Simulation summary

ScPd6Ge2 in P-62m by r2SCAN => N(E) within ~0.2 eV of E_F 0.257 states/eV per atom, arithmetic mean of the Voigt and Reuss shear moduli 41.06 GPa, Young's modulus E in the Hill approximation 112.8 GPa, c11 224.5 GPa, c12 151.4 GPa, c13 121.8 GPa
C6H2Cl2O4 in P21/c by HSE06+D3 => calculated min. direct gap 2.049 eV